DFT results

eta-Nb3Ni2Si / DFT (r2SCAN) / modulus of rigidity: 64 GPa / elastic modulus: 174 GPa
CrNb7Si8O32 (I-42m) / DFT (r2SCAN) / modulus of rigidity: 96 GPa / elastic modulus: 252 GPa
Ga4SiO8 (C2/m) / DFT (r2SCAN) / modulus of rigidity: 89 GPa / elastic modulus: 231 GPa
Ca3Mg2Cu2P4 (P-3m1) / DFT (r2SCAN) / modulus of rigidity: 51 GPa / elastic modulus: 124 GPa
Bi16AuSc15S48 (R3) / DFT (r2SCAN) / modulus of rigidity: 25 GPa / elastic modulus: 67 GPa
La2Fe2Co15 (R-3m) / DFT (r2SCAN) / modulus of rigidity: 47 GPa / elastic modulus: 127 GPa
NbAl (Cmmm) / DFT (r2SCAN) / modulus of rigidity: 75 GPa / elastic modulus: 194 GPa
Zr4TlC3 (P63/mmc) / DFT (r2SCAN) / modulus of rigidity: 110 GPa / elastic modulus: 267 GPa
CuPdO2 (P42/mmc) / DFT (r2SCAN) / modulus of rigidity: 41 GPa / elastic modulus: 113 GPa
SrAg3As2 (R-3m) / DFT (r2SCAN) / modulus of rigidity: 11 GPa / elastic modulus: 30 GPa
YCu2Si2 (I4/mmm) / DFT (r2SCAN) / modulus of rigidity: 80 GPa / elastic modulus: 198 GPa
SnTe5 (P2/m) / DFT (r2SCAN) / modulus of rigidity: 12 GPa / elastic modulus: 32 GPa
Ca3CePt4 (I4/mmm) / DFT (r2SCAN) / modulus of rigidity: 30 GPa / elastic modulus: 80 GPa
scandium(III) telluride (Fddd) / r²SCAN+rVV10 / modulus of rigidity: 28 GPa / elastic modulus: 69 GPa
AgSc7B24O48 (P1) / DFT (r2SCAN) / modulus of rigidity: 25 GPa / elastic modulus: 63 GPa
Sr2(O2)F2 (C2/m) / DFT (r2SCAN) / modulus of rigidity: 15 GPa / elastic modulus: 41 GPa
V2BC (Cmcm) / DFT (r2SCAN) / modulus of rigidity: 194 GPa / elastic modulus: 474 GPa
Sc4AsS3 (R-3m) / DFT (r2SCAN) / modulus of rigidity: 62 GPa / elastic modulus: 154 GPa
alpha-Ta2C (P-3m1) / DFT (LDA) / modulus of rigidity: 145 GPa / elastic modulus: 371 GPa
TmCuMo2O8 (P2/c) / DFT (r2SCAN) / modulus of rigidity: 38 GPa / elastic modulus: 102 GPa
Mn3ZnN antiperovskite / DFT (r2SCAN) / modulus of rigidity: 77 GPa / elastic modulus: 194 GPa
barium copper sulfur fluoride (P4/nmm) / DFT (r2SCAN) / modulus of rigidity: 31 GPa / elastic modulus: 80 GPa
Ba5Bi3O (I4/mcm) / DFT (r2SCAN) / modulus of rigidity: 19 GPa / elastic modulus: 46 GPa
Ca2ThHf6O16 (R-3) / DFT (r2SCAN) / modulus of rigidity: 85 GPa / elastic modulus: 219 GPa
CaPd3Bi2 (C2/m) / DFT (r2SCAN) / modulus of rigidity: 13 GPa / elastic modulus: 36 GPa
CaEu2Ga (P4/mmm) / r²SCAN+rVV10 / modulus of rigidity: 18 GPa / elastic modulus: 44 GPa
Ca2MoO4 (Pbca) / r²SCAN+U+rVV10 / modulus of rigidity: 58 GPa / elastic modulus: 153 GPa
BaMo(AsO4)2 (C2/m) / r²SCAN+U / modulus of rigidity: 33 GPa / elastic modulus: 84 GPa
K2Ba8O8(O2) (P1) / r²SCAN+rVV10 / modulus of rigidity: 25 GPa / elastic modulus: 64 GPa
GaAl2P3 (P3m1) / DFT (r2SCAN) / modulus of rigidity: 53 GPa / elastic modulus: 134 GPa
Ba5Ir2 (C2/c) / DFT (r2SCAN) / modulus of rigidity: 9 GPa / elastic modulus: 23 GPa
Ti6PtSb (Pm-3) / DFT (PBEsol) / modulus of rigidity: 73 GPa / elastic modulus: 188 GPa